{"formula": "bare Rh(111)", "case": "surface Rh atom (bonded to H and 9 Rh, and to Se of the adsorbate; 0.1 Å above the adsorbate-free surface's top heavy atom; one of 2 alike) beside reacted H2Se (split into Se (on Rh) and 2 × H (on Rh)), coverage 1.01 per nm²", "xc": "r²SCAN+rVV10", "remark": "other products may be lower", "bonded Rh–H distance [Å]": 1.82, "shortest Rh–Rh bond [Å]": 2.70, "d_max(Rh–Rh) [Å]": 2.75, "bond length between surface Rh and adsorbate Se [Å]": 2.39}